Calculated properties

* VTe2H [#160], sheet, 3 layers: TASK me* 0.58 m₀
* NbOsSb [#216], neutral V_Os center, 24-atom cell: PBE0-1/3 (remark: doubtful: the moment doesn't fit the electron count, so bands are partly filled on this k-mesh) theoretical width of the largest electronic gap close to EF 0.977 eV, theoretical E_LUMO − E_HOMO 0.000 eV, M_tot per cell 1.5 Bohr magnetons, max. atomic spin moment ms 0.262 Bohr magnetons